Computed values

| crystal | space group | method | result |
|---|---|---|---|
| sodium copper magnesium fluoride (Na2CuMgF6) | P21/c, monoclinic | HSE06 | computed least direct gap 4.39 eV |
| RbLiAgBr3 | P21/m | HSE06 | computed least direct gap 3.90 eV; computed band gap with spin-orbit coupling 3.87 eV |
| potassium palladium mercury hydride (K2PdHgH6) | Fm-3m, cubic | HSE06 | computed least direct gap 1.58 eV; computed band gap with spin-orbit coupling 1.34 eV; computed least direct gap with spin-orbit coupling 1.34 eV |
| potassium zinc plutonium chloride (KZnPuCl6) | P-31c, trigonal | r2SCAN+rVV10 | computed least direct gap 1.09 eV; computed band gap with spin-orbit coupling 0.95 eV |
| lithium strontium iron nitride (LiSr2Fe2N3) | C2/c, monoclinic | HSE06 | computed least direct gap 1.64 eV |
| barium cerium manganese nitride (BaCeMnN4) | P21/m, monoclinic | HSE06 | computed least direct gap 0.77 eV |
| cesium copper cadmium oxide (CsCuCdO2) | P2/c, monoclinic | HSE06 | computed least direct gap 3.02 eV; computed band gap with spin-orbit coupling 2.79 eV |
| magnetoplumbite-type lanthanum hexaferrite | - | HSE06 | computed least direct gap 1.16 eV |
| potassium zirconium tungsten oxide (K2ZrW3O12) | R-3m, rhombohedral | HSE06 | computed least direct gap 4.06 eV; computed band gap with spin-orbit coupling 3.85 eV; computed least direct gap with spin-orbit coupling 4.03 eV |
| sodium thallium cobalt fluoride (Na3Tl3CoF8) | R-3m, rhombohedral | HSE06 | computed least direct gap 2.52 eV; computed band gap with spin-orbit coupling 2.33 eV |
| C12H10Cl2CsN2O4 | P-1, triclinic | HSE06 | computed least direct gap 0.77 eV; computed band gap with spin-orbit coupling 0.77 eV |
| strontium vanadium fluoride (Sr2VF7) | P21/c, monoclinic | r2SCAN+U | computed least direct gap 2.69 eV |
| sodium copper niobium sulfide (NaCu2NbS4) | Ama2, orthorhombic | HSE06 | computed least direct gap 2.72 eV; computed band gap with spin-orbit coupling 2.68 eV |
| Ca2(CN2)Cl2 | C2/m, monoclinic | HSE06 | computed least direct gap 6.13 eV; computed band gap with spin-orbit coupling 6.00 eV |
| potassium lithium zinc oxide (KLiZn2O3) | P42/mnm, tetragonal | HSE06 | computed least direct gap 3.60 eV; computed band gap with spin-orbit coupling 3.59 eV |
| barium strontium thorium selenide (Ba2SrThSe7) | Imm2, orthorhombic | HSE06 | computed least direct gap 1.55 eV; computed band gap with spin-orbit coupling 1.49 eV; computed least direct gap with spin-orbit coupling 1.50 eV |
| sodium indium uranium chloride (NaInUCl6) | P-31c, trigonal | HSE06 | computed least direct gap 2.81 eV |
| calcium bismuth fluoride (Ca2BiF) | P21/c, monoclinic | HSE06 | computed least direct gap 1.56 eV; computed band gap with spin-orbit coupling 1.13 eV; computed least direct gap with spin-orbit coupling 1.13 eV |
| C14H38N4NiO10 | P-1, triclinic | r2SCAN+rVV10 | computed least direct gap 1.27 eV |
| layered antiperovskite Na4OI2 | - | HSE06 | computed least direct gap 3.66 eV; computed band gap with spin-orbit coupling 3.60 eV; computed least direct gap with spin-orbit coupling 3.60 eV |
| strontium cobalt molybdenum oxide (Sr2CoMoO6) | P-1, triclinic | GW (G₀W₀@r2SCAN) | computed least direct gap 1.51 eV; computed band gap with spin-orbit coupling 1.21 eV; quasiparticle weight at valence top 0.59; quasiparticle weight at conduction bottom 0.67 |
| thallium(I) hydroxide (TlOH) | P21, monoclinic | HSE06 | computed least direct gap 3.00 eV; computed band gap with spin-orbit coupling 1.63 eV; computed least direct gap with spin-orbit coupling 2.71 eV |
| Zr3I2Br4 | P3m1, trigonal | HSE06 | computed least direct gap 1.61 eV; computed band gap with spin-orbit coupling 0.72 eV; computed least direct gap with spin-orbit coupling 1.53 eV |
| Cm(HF)(BF4)2F | P21/m, monoclinic | HSE06 | computed least direct gap 7.92 eV; computed band gap with spin-orbit coupling 6.88 eV |